Calculated properties

Task: estimate the G0W0@ωB97X-D3(BJ)//ωB97X-D3(BJ) result for gaseous AlMe2(CH2SiMe3) (name: dimethyl(trimethylsilylmethyl)aluminium) (remark: not checked against measurements).
Answer: vertical ionization energy from occupied level 8 (counted from the HOMO, degenerate levels as one) 14.1 eV, vertical ionization energy from occupied level 9 (counted from the HOMO, degenerate levels as one) 14.5 eV, vertical ionization energy from occupied level 10 (counted from the HOMO, degenerate levels as one) 14.7 eV, vertical ionization energy from occupied level 11 (counted from the HOMO, degenerate levels as one) 15.5 eV, vertical ionization energy from occupied level 12 (counted from the HOMO, degenerate levels as one) 21.0 eV and vertical ionization energy from occupied level 13 (counted from the HOMO, degenerate levels as one) 21.8 eV

Q: What does RPBE//rev-vdW-DF2 give for the reaction Ni(acac)2* → Ni(CH3C(O)CHC(CH2)O)(acac)* + H* on Ni/Si-terminated NiSi(111) precovered with 3.9 CH3 per nm² (1.54 nm² cell, acac: acetylacetonate) (remark: it binds differently on the clean surface)?
A: The transition-state destabilization relative to the clean surface, both energies referenced to the gas (positive = less stable) is 1.94 eV.